Simulation summary

gaseous HfHF⁺, doublet, cation of: fluorohydridohafnium by ωB97X-D3(BJ) -> Hirshfeld charge on the Hf atom 1.25 e, Hirshfeld charge on the H atom -0.09 e, Hirshfeld charge on the F atom -0.16 e, Hirshfeld spin population on the Hf atom 0.98, Hirshfeld spin population on the H atom 0.01, Hirshfeld spin population on the F atom 0.01
gas-phase dissociation Zr(NH2)3(NMe2) → Zr(NH2)2(NMe2) + NH2 by B2GP-PLYP-D3(BJ)//ωB97X-D3(BJ) (remark: not checked against measurements) -> bond dissociation energy at 0 K 4.24 eV
bixbyite Sc2O3, La replacing Sc, substitutional 8a site bonded to 6 O, mean bond length at the site 2.12 Å, atoms exchanged with the pure elemental phases by r²SCAN with HSE06 band edges (remark: not checked against measurements) -> formation energy with Fermi level in mid gap 1.78 eV, most stable charge with Fermi level in mid gap 0.00 e
Si dangling bond backed by two O and one Si near the SiO2/Si(110) interface, 1.4 Å into the amorphous SiO2 from interface 1, total charge -1, reaction: Si-H + H in a bond of the channel → bare Si + H2 by r²SCAN (remark: one path at one site in one model; the bonds that change differ from those named; the products have a lower arrangement; only H's modes are counted; the same calculation in HSE06 missed its lab check) -> zero-point correction to the forward barrier (with hydrogen) -0.126 eV, zero-point correction to the forward barrier (with deuterium) -0.089 eV, zero-point correction to the reverse barrier (with hydrogen) -0.098 eV, zero-point correction to the reverse barrier (with deuterium) -0.069 eV, zero-point correction to the reaction energy (with hydrogen) -0.028 eV, zero-point correction to the reaction energy (with deuterium) -0.020 eV
solid Sn(dmae)2, molecular crystal, space group Aea2, 2 formula units per primitive cell by PBE0-D4//rev-vdW-DF2 (remark: the same calculation in rev-vdW-DF2 missed its lab check on differences between like compounds) -> static sublimation energy (no vibrations) 87.6 kJ/mol, sublimation enthalpy at 298 K 83.0 kJ/mol, D4 dispersion part of the static sublimation energy 86.3 kJ/mol
Ta(C2H5)I4* + H* → TaI4* + C2H6* on Al-terminated Al3Ta(110) by harmonic transition-state theory on optB88-vdW//rev-vdW-DF2 (remark: the same calculation in rev-vdW-DF2 missed its lab check on barriers) -> log10 of the forward rate constant in s⁻¹ (200 °C, per site at unit coverages) 4.7, log10 of the forward rate constant in s⁻¹ (300 °C, per site at unit coverages) 6.1, log10 of the forward rate constant in s⁻¹ (400 °C, per site at unit coverages) 7.1, log10 of the backward rate constant in s⁻¹ (300 °C, per site at unit coverages) -9.1
rocksalt-structured Al0.67Sc0.33N with substitutional Ga at a cation fraction of 16.7%, relaxed lattice parameters and positions (zero stress), one Al24Sc16Ga8N48 SQS, no configurational averaging by LDA -> lattice constant a 4.202 Å
VZn3 (Pm-3m, no. 221) by rev-vdW-DF2 (remark: not checked against measurements) -> harmonic free energy of formation at 200 °C -0.010 eV/atom, harmonic free energy of formation at 300 °C -0.001 eV/atom, harmonic free energy of formation at 400 °C 0.008 eV/atom
bare Ru(0001) substrate, ordered monolayer of the alcohol C8H18O (R-OH → RO* + ½ H2, R = octyl), packing density 4.54 molecules/nm², 2 per supercell by rev-vdW-DF2 -> number of gauche bonds in the tails 0 per cell, mean number of bonds to the surface 2.5 per molecule, mean bond length from the molecule's O to the surface's Ru 2.17 Å
pristine NiAl (110) facet, Ti atom (bonded to 4 Br, and to Ni of the surface) of intact adsorbed TiBr4, surface coverage 1.08 nm⁻² by PBEsol ΔSCF on r²SCAN+rVV10 geometries (remark: not checked against measurements; less sure for a transition metal in a compound) -> core-level Ti 2p3/2 binding-energy shift (relative to Ti bonded to 4 Br in gaseous TiBr4, after adding the adsorbate-free surface's work function) -4.06 eV
monoclinic ZrO2, interstitial H, charge +1, atom: O with 1 H at 0.98 Å, 3 Zr at 2.21 to 2.30 Å and 1 O at 2.61 Å, 1.0 Å from the defect by PBEsol ΔSCF on r²SCAN geometries (remark: such values missed their lab check; r2SCAN's shift here is over 25% off that measured for like bonds) -> core-level O 1s binding-energy shift (relative to the same site in the perfect crystal) 2.23 eV, core-level O 1s binding-energy shift (relative to the mean over O's sites in the perfect crystal) 2.00 eV
bare Mo(110) substrate, ordered monolayer of the alkyne C6H10 (R-C≡CH → RCC* + ½ H2, R = butyl), packing density 4.77 molecules/nm², 1 per supercell by optB88-vdW on rev-vdW-DF2 geometries (remark: this kind of calculation missed its lab check; such changes were mostly too negative; noisy by about 0.05 eV) -> change in work function on coating -0.85 eV
isolated system of one neutral iron atom and one neutral osmium atom, stationary Os atom bombarded by Fe at the stated lab energy, classical treatment, repulsive wall only, lowest state found by scalar-relativistic r²SCAN (remark: not checked against measurements) -> nuclear stopping cross section (at 129 eV) 178 eV Å², nuclear stopping cross section (at 388 eV) 358 eV Å², nuclear stopping cross section (at 1294 eV) 705 eV Å², nuclear stopping cross section (at 3881 eV) 1180 eV Å²
gas-phase dissociative ionization e⁻ + Ru(CO)3(py) → Ru(CO)2(py) + CO⁺ + 2 e⁻, py: pyridine by r²SCAN-D4//ωB97X-D3(BJ) (remark: not checked against measurements) -> thermochemical threshold energy at 0 K 15.79 eV
amorphous SiO2 with 4.1 OH/nm², full inhibitor layer of isopropanol (bound by iPrOH → C3H7O* + H*, opening a bond of the surface), 1.45 nm² periodic slab, molecular surface concentration 1.4 nm⁻² by ωB97M-V//r²SCAN+rVV10 (remark: r2SCAN+rVV10 missed its lab check on layers' densities and losses; one more molecule would fit; one patch of a glass that a learned potential made; sensitive to the site; the layer with a gap isn't in its best packing; the slab has a lower form; this layer may not form) -> reaction energy of putting back the most weakly held molecule -1.99 eV
the aqueous cleavage of the Si-O bond of SiF2-O in the ring SiF2O(SiH2O)4 (a cluster model of SiO2) by HF, 3 further explicit waters, etchant at 1 mol/L, an alternative to the lowest path found, associative path by PBE0-D3(BJ)/SMD//B3LYP-D4 (remark: this method missed its lab check) -> Gibbs energy barrier at 25 °C (largest rise from the reactants or any minimum reached first) 52.4 kJ/mol
fluorinated (111) surface of cubic bixbyite In2O3 with 3.4 bridging F atoms per nm², surface O atom (bonded to 4 In; 1.8 Å below the surface's top heavy atom; one of 9 alike) by PBEsol ΔSCF on r²SCAN+rVV10 geometries (remark: its lab check passed, but had no case like this) -> core-level O 1s binding energy (from the vacuum level, calibrated to one measured line) 535.76 eV, core-level O 1s binding-energy shift (relative to the substrate's own line) 0.18 eV
β-Si3N4, interstitial Ti, overall spin moment 2 μB when the defect charge is 0, 1 μB when it is -1, metastable arrangement when it is 0 by DD-r²SCAN (remark: one charge is never the lowest (negative U); such values missed their lab check) -> relaxation energy (charge 0, from the geometry of charge -1) 1.09 eV, Huang Rhys factor (charge 0, from the geometry of charge -1) 26, effective phonon energy (charge 0, along the 0/-1 configuration coordinate) 37 meV, relaxation energy (charge -1, from the geometry of charge 0) 0.80 eV, Huang Rhys factor (charge -1, from the geometry of charge 0) 19, effective phonon energy (charge -1, along the 0/-1 configuration coordinate) 34 meV
zinc blende GeSi, Mn replacing Ge, ordered structure, neutral charge state, 3 unpaired electrons, defect concentration 1×10²⁰ cm⁻³ by HSE06 (partly with r²SCAN force constants) + T-matrix and Boltzmann transport (remark: the same calculation in r2SCAN missed its lab check; leaves out scattering by the defect's spin or reorientation; rough, as its electronic state depends on the k-points; the real, disordered material conducts heat much less well) -> lattice thermal conductivity at 300 K (free paths limited by boundaries to 20 nm) 7.32 W/(m K), lattice thermal conductivity at 300 K (free paths limited by boundaries to 100 nm) 13.6 W/(m K), lattice thermal conductivity at 300 K (free paths limited by boundaries to 1000 nm) 20.2 W/(m K)
c-Si, complex formed by a substitutional Au dopant and interstitial C, charge -2, spin 1/2, about Cs symmetry, nucleus: Si with 4 Si at 2.33 to 2.37 Å, 3.29 Å from the atom with the most spin, mean of 2 alike by DD-PBE0 on HSE06 geometries (remark: another electronic state than HSE06's; the isotropic part lacks core polarization) -> isotropic ²⁹Si hyperfine coupling a -49.0 MHz, axial ²⁹Si hyperfine coupling b (A∥ = a + 2b) -2.73 MHz
aqueous cleavage of the Si-H bond of Si(OSiH3)3-H (a cluster model of silicon's native oxide) by HF2⁻ with NH4⁺, associative mechanism, 3 additional explicit waters, preformed etchant complex at 1 mol/L by PBE0-D3(BJ)/SMD//B3LYP-D4 (remark: this method missed its lab check) -> Gibbs energy of the reactant complex relative to the separated reactants (25 °C) 32.1 kJ/mol, Gibbs energy of the first transition state relative to the separated reactants (Si-F forms, 25 °C) 58.3 kJ/mol, Gibbs energy of the intermediate relative to the separated reactants (adduct, 25 °C) 42.7 kJ/mol, Gibbs energy of the second transition state relative to the separated reactants (Si-F forms, Si-H breaks and H transfer, 25 °C) 76.6 kJ/mol, Gibbs energy of the product complex relative to the separated reactants (25 °C) -64.7 kJ/mol
amorphous InGaZnO4 (a-InGaZnO4), O atom (neighbours Ga at 1.86 Å (which has 4 O), Ga at 1.92 Å (5 O), Zn at 2.20 Å (5 O), In at 2.22 Å (6 O)), quenched sample no. 3, free of defects, convolved with a 1 eV broadening function, energies calibrated on the observed peak of ZnO by LAK with a full core hole on r²SCAN geometries (remark: not checked against measurements; a learned potential made the glass) -> peak cross-section of the O K-edge absorption (1st of 3 peaks) 1.40 Mb, peak cross-section of the O K-edge absorption (2nd of 3 peaks) 0.90 Mb, peak cross-section of the O K-edge absorption (3rd of 3 peaks) 0.43 Mb
α-Al2O3, complex formed by Si replacing Al and a vacancy on the Al sublattice, charge +1, spin 3/2, about C3 symmetry, nucleus: O with 4 Al at 1.85 to 2.03 Å, 2.74 Å from the atom with the most spin, mean of 3 alike by HSE (remark: the ground state is unsure) -> principal ¹⁷O hyperfine value (smallest in size) 0.03 MHz, principal ¹⁷O hyperfine value (middle in size) 0.55 MHz, principal ¹⁷O hyperfine value (largest in size) -3.25 MHz, core-polarization part of the isotropic ¹⁷O hyperfine coupling 0.99 MHz
single Ir adatom at an A-type step on Ir(111) with Mn in every other edge site by transition-state theory on r²SCAN+rVV10 with PBEsol's prefactor (remark: this method missed its lab check on barriers; the adatom is metastable, as it's lower once it enters or rearranges the surface; the added element's arrangement is assumed) -> rate per path of hopping along the step's foot (25 °C) 9.5e-12 s⁻¹, rate per path of hopping along the step's foot (100 °C) 5.5e-07 s⁻¹, rate per path of hopping along the step's foot (250 °C) 0.15 s⁻¹, rate per path of hopping along the step's foot (400 °C) 150 s⁻¹